Calculated properties

DFT-r2SCAN gives AuZrGe [Pnma] an interband ε2 (3 eV) of 17 and an interband ε2 (5 eV) of 10.